Simulation summary

At the RPBE//rev-vdW-DF2 level, Ni(CH2CHCH) on the Al-terminated (10-11) surface of Ni2Al3 (remark: the same calculation in rev-vdW-DF2 missed its lab check) shows a formation energy relative to Ni(s), CH4(g) and H2(g) of 2.66 eV.
According to r2SCAN+rVV10, the reaction Ca-O + NH3 → Ca-NH2 + H-O of one molecule with one Ca-O bond in amorphous CaMgSi2O6 (at one 2.36 Å bond picked as typical, with the attacked Ca bonded to 6 O, and the leaving O to 1 Si, 1 Mg and 1 Ca at angles of 104° and 129° to the bond, before the molecule comes) (remark: a learned potential made the glass) has an attacked-Ca Bader charge of 1.66 e and a Bader charge of the leaving oxygen of -1.61 e.
According to optB88-vdW//rev-vdW-DF2, the conversion of adsorbed HCOOH to adsorbed COOH plus adsorbed hydrogen on Ru(10-15) covered beforehand by 2.2 TMM per nm² (1.35 nm² cell, tmm: trimethylenemethane) (remark: the same calculation in rev-vdW-DF2 missed its lab check on clean surfaces' barriers; the layer rearranges into a lower form than its reference; an adsorbed state may be short-lived; the layer has a lower arrangement that the search missed; the barrier may be too high, as the path starts above the reactants' lowest state; counts from the reactant's rearranged layer; the top may be too high, as its layer is in a higher form than the reactant's; the search may have missed a lower arrangement of the layer) has an energy barrier for the surface reaction from the adsorbed initial state of 0.61 eV.
At the r2SCAN on HSE06 geometries level, an In substitutional neighboring an Au substitutional in silicon (charge -1, spin 1/2, about Cs symmetry, nucleus: Si with 3 Si at 2.32 to 2.35 Å and 1 Au at 2.35 Å, 4.13 Å from the atom with the most spin) (remark: rough, as it's sensitive to the k-mesh; the isotropic part lacks core polarization) shows an isotropic HFCC of ²⁹Si of 25.2 MHz and a ²⁹Si anisotropic hyperfine parameter b (with A∥ = a + 2b) of 1.39 MHz.
At the ωB97M-V/C-PCM//B3LYP-D4 level, HF2⁻ attack on a Zr(OH)3-OZr(OH)3 cluster representing ZrO2 with Zr–O bond rupture in aqueous medium (6 further explicit waters, etchant at 1 mol/L, a path on which the metal first binds the new group) (remark: this method missed its lab check; includes the metal's uptake of water; the metal may hold too few waters; forms with a further bridge, which can be much lower, were left out) shows a ΔG of the reactant complex vs. separated reactants (25 °C) of -146.5 kJ mol⁻¹, a Gibbs free energy of the first transition state (Zr-F bond formation) relative to the separated reactants at 25 °C of -122.3 kJ mol⁻¹, a Gibbs free energy of the first intermediate (bond intact, new non-water ligand on the metal) relative to the separated reactants at 25 °C of -174.8 kJ mol⁻¹, a Gibbs energy of the Zr–F bond-forming transition state (TS2) at 25 °C measured from the reactants at infinite separation of -156.8 kJ mol⁻¹, a relative free energy of the bond-intact second intermediate bearing a new non-aqua ligand on the metal (25 °C, sum of isolated reactants set to zero) of -206.8 kJ mol⁻¹ and a Gibbs energy of the third transition state relative to the separated reactants (Zr-O forms and Zr-O breaks, 25 °C) of -152.5 kJ/mol.
At the r2SCAN ΔSCF on r2SCAN+rVV10 geometries level, a Si atom (in C6H18ClGaSbSi2; bonded to 3 C and Sb; one of 2 alike) of the adsorbed product of the step O-GaCl2* + Sb(SiMe3)3 → O-GaCl(Sb(SiMe3)2)* + SiMe3Cl (earlier: GaCl3 monomer binds at O-H and loses Cl as HCl) on OH-terminated α-cristobalite SiO2(101) bearing 4.9 single Si–OH groups per square nanometer (coverage 0.61 per nm²) (remark: its lab check passed, but had no case like this; the product may have lower forms; less sure, as electrons probably drifted into a level that the hole pulls down) shows a binding energy E_b of the silicon 2p3/2 level with respect to the vacuum level of the surface without adsorbates (calibrated to one measured line) of 105.49 eV, a silicon 2p3/2 core-electron binding energy shift (ΔCEBE) from the same level in the substrate of -3.16 eV and a Si 2p3/2 final-state shift vs. the substrate line of -1.11 eV.
According to HSE06 ΔSCF on r2SCAN+rVV10 geometries, a B atom (bonded to 3 C, and to O of the surface) of intact adsorbed BMe3 on a-HfO2 with OH coverage of 6.7 nm⁻² (coverage 0.84 per nm²) (remark: not checked against measurements; one small patch, and a learned potential made the glass) has a core-level B 1s binding-energy shift (relative to B bonded to 3 C in gaseous BMe3) of -3.06 eV.
According to TASK on r2SCAN geometries, Ga-doped Zn2SnO4 (P4122), 6.25% Ga_Zn, 1.5×10²¹ cm⁻³ (periodic array of neutral dopants, site beside 6 O, at the undoped r2SCAN lattice, site symmetry 2, no spin-orbit coupling) (remark: not checked against measurements; another form is close in energy, and other methods may prefer it) has a doped-to-undoped band velocity ratio at the Fermi surface, corrected for supercell band folding of 1, an unfolded spectral weight at the Fermi wave vector k_F of 99 %, a Ga contribution to the band at the Fermi level of 1.7 % and a projected weight of the undoped band on the atom to be replaced, at the Fermi surface of 0.9 %.
At the r2SCAN+rVV10 level, the band of the Ga-O stretch of O bonded to Al, Ga and In (mixed with the Al-O stretch of O bonded to Al, Ga and In; skeletal bend at In bonded to five O; one mode per cell) at the reacting site after the step O-H* + AlMe3 → O-AlMe2* + CH4 on a-InGaZnO4 surface at a coverage of 6.9 OH/nm² (1.2 nm² cell) (remark: not checked against measurements; one small patch, and a learned potential made the glass; the product may have lower forms) shows a per-cell infrared absorption intensity for light polarized normal to the surface of 30 km/mol.
At the r2SCAN on r2SCAN+rVV10 geometries level, 2H-WSe2 (space group P63/mmc) with Br replacing 2.08% of the Se atoms (6.7×10²⁰ cm⁻³) (bulk layered crystal, periodic array of neutral dopants, at the undoped r2SCAN+rVV10 lattice, no spin-orbit coupling) (remark: the same calculation in HSE06 missed its lab check; the sampled k-points may miss some valleys) shows an optical effective mass of electrons m*_opt of 0.647 m_0 and an unscreened plasma frequency of 1.20 eV.
At the optB86b-vdW on r2SCAN geometries level, dissolved La in TiC [Fm-3m] (rich limits set by the pure elements or spontaneous vacancies, ignoring other compounds) (remark: the same calculation in r2SCAN missed its lab check; this route is in doubt) shows an equilibrium activation energy Q for diffusion via Ti vacancies in the Ti-rich limit, measured from its lowest-energy site of 6.91 eV and an equilibrium activation energy Q for diffusion via Ti vacancies in the C-rich limit, measured from its lowest-energy site of 6.04 eV.
At the ωB97X-D3(BJ) level, gas-phase protolytic ligand exchange between ScBr3 and HN(CH3)2 forming Sc(N(CH3)2)Br2 and HBr shows an interatomic distance R(Sc-N) of the newly created bond in the first product of 1.93 Å, a Mayer bond index for the Sc-N bond formed in the first product of 1.09, a partial atomic charge (Hirshfeld) on Sc in product 1 of 0.62 e, a new H–Br bond length in the second product of 1.42 Å and a Mayer bond index for the H-Br bond formed in the second product of 0.99.